First-principles data

clean (110) surface of molybdenum, MoCl5 adsorbed on a full inhibitor layer of butylamine (bound by BuNH2 → C4H10N* + ½ H2; 5.9 per nm²), less one molecule per cell,, 1.54 nm² periodic slab model; rev-vdW-DF2//r2SCAN+rVV10 (remark: not checked against measurements; it binds more strongly between the inhibitors; the adsorbed precursor is ionized, so this holds only at about one per cell); adsorption energy of the intact molecule, negative when bound: -1.58 eV
amorphous SiO2 with 4.1 OH per nm², Si2H6 adsorbed, 1.45 nm² cell; r2SCAN+rVV10 (remark: not checked against measurements; one patch of a glass that a learned potential made; the slab has a lower form); adsorption energy of the intact molecule, negative when bound: -0.51 eV
a-Si₃N₄ with 4.3 NH₂/nm² and 4.3 NH/nm², MoF6 adsorbed on a full inhibitor layer of acetic acid (bound by AcOH + NH2* → C2H3O2* + NH3; 4.3 per nm²), less one molecule per cell,, 1.16 nm² periodic slab model; optB88-vdW//r2SCAN+rVV10 (remark: not checked against measurements; one patch of a glass that a learned potential made; the slab has a lower form); adsorption energy of the intact molecule, negative when bound: -0.78 eV
clean (0001) surface of ruthenium, TiCl4 adsorbed on a full inhibitor layer of acetylacetone (enol) (bound by Hacac → C5H7O2* + ½ H2; 2.5 per nm²), less one molecule per cell,, 1.57 nm² periodic slab model; rev-vdW-DF2//r2SCAN+rVV10 (remark: not checked against measurements); adsorption energy of the intact molecule, negative when bound: -1.14 eV